Relaxed structures from a DFT study of EtCp adsorbed on Al-terminated NiAl(100)

They can include metastable forms and reference structures, such as a clean host or a free molecule. Learned potentials proposed many of the starting structures, and made any amorphous part.

A slab (Al48C7H9Ni36), relaxed in rev-vdW-DF2 with the first 48 atoms held:
100
Lattice="10.3862 0 0 -3.9947 9.5872 0 0 0 27.5" pbc="T T F"
Al 1.997 0.4 6
Al 5.992 1.198 6
Al -0.399 1.997 6
Al 3.595 2.796 6
Al 7.59 3.595 6
Al 1.198 4.394 6
Al 5.193 5.193 6
Al -1.198 5.992 6
Al 2.796 6.791 6
Al 6.791 7.59 6
Al 0.399 8.389 6
Al 4.394 9.188 6
Ni 0 0 7.44
Ni 3.995 0.799 7.44
Ni 7.989 1.598 7.44
Ni 1.598 2.397 7.44
Ni 5.593 3.196 7.44
Ni -0.799 3.995 7.44
Ni 3.196 4.794 7.44
Ni 7.19 5.593 7.44
Ni 0.799 6.392 7.44
Ni 4.794 7.19 7.44
Ni -1.598 7.989 7.44
Ni 2.397 8.788 7.44
Al 1.997 0.4 8.881
Al 5.992 1.198 8.881
Al -0.399 1.997 8.881
Al 3.595 2.796 8.881
Al 7.59 3.595 8.881
Al 1.198 4.394 8.881
Al 5.193 5.193 8.881
Al -1.198 5.992 8.881
Al 2.796 6.791 8.881
Al 6.791 7.59 8.881
Al 0.399 8.389 8.881
Al 4.394 9.188 8.881
Ni 0 0 10.321
Ni 3.995 0.799 10.321
Ni 7.989 1.598 10.321
Ni 1.598 2.397 10.321
Ni 5.593 3.196 10.321
Ni -0.799 3.995 10.321
Ni 3.196 4.794 10.321
Ni 7.19 5.593 10.321
Ni 0.799 6.392 10.321
Ni 4.794 7.19 10.321
Ni -1.598 7.989 10.321
Ni 2.397 8.788 10.321
Al 0.392 8.366 11.749
Al 1.998 0.391 11.778
Al 6.006 1.215 11.751
Al -0.394 2 11.769
Al 3.601 2.798 11.779
Al 7.572 3.607 11.768
Al 1.2 4.387 11.774
Al 5.192 5.189 11.784
Al -1.213 6.003 11.774
Al 2.788 6.769 11.755
Al 6.795 7.593 11.787
Al 4.409 9.204 11.752
Ni 2.407 8.785 13.13
Ni 4.044 0.761 13.164
Ni 8.011 1.629 13.246
Ni -0.821 4.007 13.169
Ni 0.781 6.352 13.246
Ni 4.754 7.22 13.182
Ni -0.004 0.044 13.273
Ni 1.58 2.407 13.266
Ni 5.606 3.185 13.291
Ni 3.158 4.775 13.287
Ni 7.209 5.588 13.344
Ni -1.58 7.971 13.293
Al 2.053 0.398 14.604
Al 6.01 1.151 14.59
Al 3.611 2.734 14.606
Al 5.15 5.225 14.578
Al 2.781 6.824 14.593
Al 6.747 7.63 14.599
Al 0.457 8.387 14.582
Al 4.358 9.188 14.594
Al -0.394 2.002 14.687
Al 7.598 3.578 14.665
Al 1.203 4.387 14.713
Al -1.174 5.996 14.698
C -0.55 2.871 16.516
C 0.276 4.217 16.511
C -0.801 5.332 16.664
C 8.408 3.309 16.799
H 6.886 6.217 17.044
C 8.359 4.678 17.079
H 7.665 2.611 17.196
H -0.518 6.224 17.239
H -0.204 2.18 17.305
H 5.575 4.037 17.323
H 0.976 4.244 17.364
C 7.229 5.41 17.728
C 6.04 4.564 18.173
H 5.266 5.197 18.63
H 7.659 5.952 18.591
H 6.341 3.806 18.91

A slab (Al48C7H9Ni36), relaxed in rev-vdW-DF2 with the first 48 atoms held:
100
Lattice="10.3862 0 0 -3.9947 9.5872 0 0 0 27.5" pbc="T T F"
Al 1.997 0.4 6
Al 5.992 1.198 6
Al -0.399 1.997 6
Al 3.595 2.796 6
Al 7.59 3.595 6
Al 1.198 4.394 6
Al 5.193 5.193 6
Al -1.198 5.992 6
Al 2.796 6.791 6
Al 6.791 7.59 6
Al 0.399 8.389 6
Al 4.394 9.188 6
Ni 0 0 7.44
Ni 3.995 0.799 7.44
Ni 7.989 1.598 7.44
Ni 1.598 2.397 7.44
Ni 5.593 3.196 7.44
Ni -0.799 3.995 7.44
Ni 3.196 4.794 7.44
Ni 7.19 5.593 7.44
Ni 0.799 6.392 7.44
Ni 4.794 7.19 7.44
Ni -1.598 7.989 7.44
Ni 2.397 8.788 7.44
Al 1.997 0.4 8.881
Al 5.992 1.198 8.881
Al -0.399 1.997 8.881
Al 3.595 2.796 8.881
Al 7.59 3.595 8.881
Al 1.198 4.394 8.881
Al 5.193 5.193 8.881
Al -1.198 5.992 8.881
Al 2.796 6.791 8.881
Al 6.791 7.59 8.881
Al 0.399 8.389 8.881
Al 4.394 9.188 8.881
Ni 0 0 10.321
Ni 3.995 0.799 10.321
Ni 7.989 1.598 10.321
Ni 1.598 2.397 10.321
Ni 5.593 3.196 10.321
Ni -0.799 3.995 10.321
Ni 3.196 4.794 10.321
Ni 7.19 5.593 10.321
Ni 0.799 6.392 10.321
Ni 4.794 7.19 10.321
Ni -1.598 7.989 10.321
Ni 2.397 8.788 10.321
Al 2.007 0.396 11.776
Al 6.002 1.201 11.775
Al -0.406 2.005 11.776
Al 3.608 2.793 11.767
Al 7.582 3.59 11.779
Al 1.191 4.405 11.767
Al 5.173 5.172 11.754
Al -1.199 6.002 11.775
Al 2.784 6.764 11.754
Al 6.8 7.613 11.754
Al 0.398 8.379 11.779
Al 4.412 9.205 11.754
Ni 0.028 0.042 13.249
Ni 1.61 2.414 13.166
Ni 7.149 5.625 13.152
Ni 4.789 7.184 13.152
Ni 2.443 8.762 13.152
Ni 3.993 0.793 13.266
Ni 8.014 1.61 13.295
Ni 5.581 3.17 13.284
Ni -0.802 3.99 13.268
Ni 3.165 4.747 13.304
Ni 0.78 6.37 13.284
Ni -1.596 8.015 13.295
Al 6.026 1.137 14.607
Al 7.563 3.645 14.618
Al 5.196 5.215 14.567
Al -1.267 5.999 14.608
Al 2.816 6.801 14.567
Al 6.749 7.593 14.589
Al 0.456 8.382 14.617
Al 4.414 9.15 14.589
Al 1.996 0.396 14.703
Al -0.4 1.995 14.705
Al 3.6 2.764 14.666
Al 1.169 4.385 14.668
C 1.825 1.306 16.512
C 0.509 2.186 16.513
C 2.962 2.326 16.701
C 1.018 3.628 16.7
C 2.399 3.587 17.03
H 3.902 2.024 17.18
H 0.381 4.378 17.185
H 1.817 0.583 17.346
H -0.155 1.903 17.348
H 4.206 4.696 17.356
H 2.729 5.68 17.365
C 3.148 4.706 17.676
C 3.075 4.58 19.209
H 3.515 3.631 19.547
H 2.034 4.617 19.558
H 3.628 5.404 19.681

A slab (Al48C7H9Ni36), relaxed in rev-vdW-DF2 with the first 48 atoms held:
100
Lattice="10.3862 0 0 -3.9947 9.5872 0 0 0 27.5" pbc="T T F"
Al 1.997 0.4 6
Al 5.992 1.198 6
Al -0.399 1.997 6
Al 3.595 2.796 6
Al 7.59 3.595 6
Al 1.198 4.394 6
Al 5.193 5.193 6
Al -1.198 5.992 6
Al 2.796 6.791 6
Al 6.791 7.59 6
Al 0.399 8.389 6
Al 4.394 9.188 6
Ni 0 0 7.44
Ni 3.995 0.799 7.44
Ni 7.989 1.598 7.44
Ni 1.598 2.397 7.44
Ni 5.593 3.196 7.44
Ni -0.799 3.995 7.44
Ni 3.196 4.794 7.44
Ni 7.19 5.593 7.44
Ni 0.799 6.392 7.44
Ni 4.794 7.19 7.44
Ni -1.598 7.989 7.44
Ni 2.397 8.788 7.44
Al 1.997 0.4 8.881
Al 5.992 1.198 8.881
Al -0.399 1.997 8.881
Al 3.595 2.796 8.881
Al 7.59 3.595 8.881
Al 1.198 4.394 8.881
Al 5.193 5.193 8.881
Al -1.198 5.992 8.881
Al 2.796 6.791 8.881
Al 6.791 7.59 8.881
Al 0.399 8.389 8.881
Al 4.394 9.188 8.881
Ni 0 0 10.321
Ni 3.995 0.799 10.321
Ni 7.989 1.598 10.321
Ni 1.598 2.397 10.321
Ni 5.593 3.196 10.321
Ni -0.799 3.995 10.321
Ni 3.196 4.794 10.321
Ni 7.19 5.593 10.321
Ni 0.799 6.392 10.321
Ni 4.794 7.19 10.321
Ni -1.598 7.989 10.321
Ni 2.397 8.788 10.321
Al 2.01 0.421 11.752
Al 5.994 1.192 11.78
Al -0.384 2.016 11.757
Al 3.605 2.792 11.767
Al 7.596 3.597 11.776
Al 1.181 4.401 11.757
Al 5.201 5.186 11.777
Al -1.209 5.989 11.783
Al 2.789 6.799 11.771
Al 6.779 7.569 11.756
Al 0.401 8.4 11.78
Al 4.387 9.164 11.752
Ni -3.986 9.586 13.143
Ni 8.041 1.556 13.17
Ni 3.183 4.79 13.167
Ni 4.78 7.144 13.249
Ni -1.64 8.024 13.166
Ni 3.994 0.835 13.286
Ni 1.63 2.434 13.258
Ni 5.58 3.211 13.273
Ni -0.792 4.005 13.299
Ni 7.158 5.574 13.304
Ni 0.806 6.399 13.277
Ni 2.401 8.766 13.289
Al 1.964 0.398 14.59
Al 6.048 1.189 14.602
Al -0.378 1.962 14.588
Al 7.606 3.532 14.587
Al 1.202 4.407 14.619
Al -1.228 6.05 14.604
Al 6.777 7.622 14.596
Al 0.348 8.41 14.611
Al 4.443 9.18 14.583
Al 3.613 2.807 14.684
Al 5.182 5.193 14.745
Al 2.806 6.791 14.673
C 3.565 3.6 16.58
C 4.26 5.015 16.574
C 3.049 6.027 16.554
C 2.147 3.862 16.899
C 1.853 5.208 16.869
H 1.433 3.086 17.186
H 7.054 4.546 17.172
H 0.885 5.628 17.154
H 4.029 2.867 17.26
H 3.182 6.867 17.259
C 5.102 5.25 17.837
H 5.422 6.309 17.846
H 6.08 3.29 17.967
C 6.333 4.361 17.989
H 4.448 5.121 18.726
H 6.855 4.561 18.936

A slab (Al48C7H9Ni36), relaxed in rev-vdW-DF2 with the first 48 atoms held:
100
Lattice="10.3862 0 0 -3.9947 9.5872 0 0 0 27.5" pbc="T T F"
Al 1.997 0.4 6
Al 5.992 1.198 6
Al -0.399 1.997 6
Al 3.595 2.796 6
Al 7.59 3.595 6
Al 1.198 4.394 6
Al 5.193 5.193 6
Al -1.198 5.992 6
Al 2.796 6.791 6
Al 6.791 7.59 6
Al 0.399 8.389 6
Al 4.394 9.188 6
Ni 0 0 7.44
Ni 3.995 0.799 7.44
Ni 7.989 1.598 7.44
Ni 1.598 2.397 7.44
Ni 5.593 3.196 7.44
Ni -0.799 3.995 7.44
Ni 3.196 4.794 7.44
Ni 7.19 5.593 7.44
Ni 0.799 6.392 7.44
Ni 4.794 7.19 7.44
Ni -1.598 7.989 7.44
Ni 2.397 8.788 7.44
Al 1.997 0.4 8.881
Al 5.992 1.198 8.881
Al -0.399 1.997 8.881
Al 3.595 2.796 8.881
Al 7.59 3.595 8.881
Al 1.198 4.394 8.881
Al 5.193 5.193 8.881
Al -1.198 5.992 8.881
Al 2.796 6.791 8.881
Al 6.791 7.59 8.881
Al 0.399 8.389 8.881
Al 4.394 9.188 8.881
Ni 0 0 10.321
Ni 3.995 0.799 10.321
Ni 7.989 1.598 10.321
Ni 1.598 2.397 10.321
Ni 5.593 3.196 10.321
Ni -0.799 3.995 10.321
Ni 3.196 4.794 10.321
Ni 7.19 5.593 10.321
Ni 0.799 6.392 10.321
Ni 4.794 7.19 10.321
Ni -1.598 7.989 10.321
Ni 2.397 8.788 10.321
Al 2.007 0.396 11.776
Al 6.002 1.201 11.775
Al -0.406 2.005 11.776
Al 3.608 2.793 11.767
Al 7.582 3.59 11.779
Al 1.191 4.405 11.767
Al 5.173 5.172 11.754
Al -1.2 6.002 11.775
Al 2.784 6.764 11.754
Al 6.8 7.613 11.754
Al 0.398 8.379 11.779
Al 4.412 9.205 11.754
Ni 0.028 0.042 13.249
Ni 1.609 2.414 13.166
Ni 7.149 5.625 13.152
Ni 4.789 7.184 13.152
Ni 2.443 8.762 13.152
Ni 3.992 0.793 13.267
Ni 8.013 1.61 13.295
Ni 5.581 3.17 13.284
Ni -0.803 3.99 13.267
Ni 3.165 4.747 13.304
Ni 0.78 6.37 13.284
Ni -1.596 8.016 13.295
Al 6.026 1.137 14.608
Al 7.562 3.645 14.618
Al 5.196 5.215 14.567
Al -1.268 6 14.608
Al 2.816 6.802 14.567
Al 6.749 7.593 14.589
Al 0.456 8.382 14.618
Al 4.413 9.15 14.589
Al 1.996 0.397 14.704
Al -0.401 1.995 14.704
Al 3.599 2.764 14.666
Al 1.168 4.386 14.667
C 1.824 1.307 16.512
C 0.507 2.186 16.513
C 2.96 2.329 16.7
C 1.015 3.628 16.7
C 2.396 3.59 17.03
H 3.9 2.028 17.181
H 0.377 4.379 17.183
H 1.817 0.585 17.347
H -0.157 1.903 17.348
H 4.203 4.699 17.353
H 2.726 5.683 17.362
C 3.145 4.709 17.674
C 3.073 4.586 19.207
H 3.514 3.638 19.546
H 2.032 4.624 19.556
H 3.626 5.411 19.678
